DD-RSH-CAM predicts that interstitial O in Gd2S3-type Y2O3 (Pnma) (remark: further charges may be stable) has an E(0/-2) - E<sub>VBM</sub> of 2.41 eV and an E<sub>CBM</sub> - E(0/-2) of 2.97 eV. HSE06 gives Sc-site Al (Al<sub>Sc</sub>) in cubic scandium fluoride an E(+1/0) - E<sub>VBM</sub> of 0.61 eV and a donor ionization energy (+1/0) of 8.19 eV.